HSE06+D3(BJ) gives chalcostibite CuSbS2 (space group Pnma) an enthalpy of formation of -0.4 eV/atom. As measured, it has a formation enthalpy of -0.308 eV/atom (298 K, EMF). rev-vdW-DF2 gives C4 Ta1 Ti2 W1 (space group Pmm2, No. 25) an enthalpy of formation of -0.2 eV/atom. DFT-r2SCAN gives CdZn3S3Se (space group R3m) an enthalpy of formation of -0.9 eV/atom. DFT-r2SCAN predicts that Al1 N5 Sc3 Y1 (space group I4mm, No. 107) has an enthalpy of formation of -1.9 eV/atom. DFT-r2SCAN gives Ag1 Si1 Zn5 (space group P4/mmm, No. 123) an enthalpy of formation of 0.1 eV/atom. DFT-PBEsol predicts that Ag2 Ba1 P4 (space group Fddd, No. 70) has an enthalpy of formation of -0.3 eV/atom. DFT-r2SCAN predicts that K1 Li1 Nb2 O6 (space group R3m, No. 160) has an enthalpy of formation of -2.7 eV/atom. DFT-PBEsol gives Al3 Ga1 In1 N5 (space group Imm2, No. 44) an enthalpy of formation of -1.0 eV/atom. PET-OMat-S (machine-learned potential) gives Ti4HfC4 (space group I4/m) an enthalpy of formation of -0.9 eV/atom. MS1 predicts that ScTiN (space group P-6m2) has an enthalpy of formation of -1.2 eV/atom. optB88-vdW predicts that Y3 Zr1 (space group Pmm2, No. 25) has an enthalpy of formation of 0.1 eV/atom. DFT-HSE06 gives O4 Si1 Zn2 (space group Cmc2_1, No. 36) an enthalpy of formation of -1.9 eV/atom. As measured, O4 Si1 Zn2 (R-3) has a formation enthalpy of -1643.1 kJ/mol (298 K). DFT-r2SCAN gives Ag2 O4 Rb2 Th1 (space group C2/m, No. 12) an enthalpy of formation of -1.9 eV/atom. r2SCAN+D3(BJ) gives As1 F5 N2 (space group Immm, No. 71) an enthalpy of formation of -1.6 eV/atom. DFT-r2SCAN gives Al3 Ge2 In3 Sc3 Sn1 (space group P-1, No. 2) an enthalpy of formation of -0.3 eV/atom. DFT-HSE06 gives Zr2SeS (space group Imma) an enthalpy of formation of -1.5 eV/atom. DFT-PBEsol gives BaRhSnGe2 (space group I4mm) an enthalpy of formation of -0.6 eV/atom. DFT (LDA) gives Au1 La2 (space group R-3m, No. 166) (remark: doubtful: it includes the strain energy of another functional's geometry) an enthalpy of formation of -0.3 eV/atom. MS1 gives ordered Hg0.75Cd0.25S (space group P-43m, No. 215) an enthalpy of formation of -0.3 eV/atom. DFT-r2SCAN gives Pd2AgSn2 (space group P3m1) an enthalpy of formation of -0.3 eV/atom. DFT-r2SCAN gives Ag2 Ca1 S1 Se3 Si1 (space group P1, No. 1) an enthalpy of formation of -0.8 eV/atom. PET-OMat-S (machine-learned potential) predicts that As1 Mg2 Ni4 P3 (space group Amm2, No. 38) has an enthalpy of formation of -0.5 eV/atom. DFT-PBEsol gives La3 P1 S2 (space group Immm, No. 71) an enthalpy of formation of -2.1 eV/atom. DFT (LDA) gives Pt2 S4 Se4 Ti1 Zr1 (space group C2/m, No. 12) an enthalpy of formation of -0.8 eV/atom. SevenNet-l3i5 (machine-learned potential) predicts that In3 S6 Sc1 (space group R3, No. 146) has an enthalpy of formation of -0.8 eV/atom. DFT (LDA) gives Al2 Co3 Nb1 (space group P4/mmm, No. 123) an enthalpy of formation of -0.5 eV/atom. DFT-PBEsol gives K2 Mg2 Sn1 Te4 (space group C2/m, No. 12) an enthalpy of formation of -0.8 eV/atom. DFT-r2SCAN gives B1 Ga4 In1 Sb6 (space group P3m1, No. 156) an enthalpy of formation of 0.0 eV/atom. SevenNet-0 (machine-learned potential) gives Ag1 Bi1 Sr1 (space group P6_3mc, No. 186) an enthalpy of formation of -0.6 eV/atom. DFT-r2SCAN predicts that Cu1 Pd1 Sc1 Zn1 (space group F-43m, No. 216) has an enthalpy of formation of -0.5 eV/atom. r2SCAN+D4 gives Bi1 Mg2 P1 Rb2 (space group P4mm, No. 99) an enthalpy of formation of -0.6 eV/atom. MS-PBEl predicts that C4 Nb1 Si2 W1 (space group P3m1, No. 156) has an enthalpy of formation of 0.2 eV/atom.